| Crystal | Space group | Method | Result |
|---|---|---|---|
| RbScSe2 | R-3m, #166 | HSE06 | calculated least direct gap 3.12 eV |
| Li2Mo3S4 | P1 | r2SCAN+rVV10 | bulk modulus 78 GPa |
| beta-Li2TiO3 | C2/c | r2SCAN | calculated least direct gap 3.74 eV |
| BiSb3S6 | P21/m, #11 | G0W0 from r2SCAN (with r2SCAN's spin-orbit coupling added) | calculated least direct gap by G0W0 with spin-orbit coupling 1.65 eV; calculated excess of the least direct gap over the band gap by G0W0 with spin-orbit coupling 0.00 eV |